Computed values

EAM (force field) predicts that the (100) face of Ti4FeNi (space group Cmmm) (8.4 Å film) has a specific surface energy of 1.60 J/m^2.